Simulation summary

Within DFT (r2SCAN), the pair of substitutional Al on the Si site and off-centre substitutional C on the Ni site in orthorhombic NiSi (nickel silicide) (Pnma, #62) (MnP type structure, 96-site supercell, 2.02 Å apart, on lattice sites 2.26 Å apart, sharing 1 host neighbour, C beside 3 Si and 1 Ni) is found to have a minimum C-Si distance of 1.88 Å and an off-center displacement of C of 0.91 Å.